First-principles data

At the WC level, L12 Mn3Ge (under biaxial strain of -0.8% in the (111) plane) shows a magnetic moment of 1.7 μB per atom. In the lab, unstrained Mn3Ge (D0_22, I4/mmm) shows a saturation moment per atom of 0.23 μB (298 K, composition Mn3.4Ge).
According to r2SCAN, NbCu6Al5 (#65) has an enthalpy of formation of -0.2 eV per atom.
According to optB86b-vdW, AuPd4Sb (#166) has an electronic DOS in a window of about ±0.2 eV centered on the Fermi energy of 0.396 states/eV per atom.
According to HISS, Hf5W2 (#166) (remark: doubtful: the cells may differ in a second way, such as a distortion that only some of them made, so their differences needn't come from the stated change) has an electronic DOS in a window of about ±0.2 eV centered on the Fermi energy of 0.490 states/eV per atom.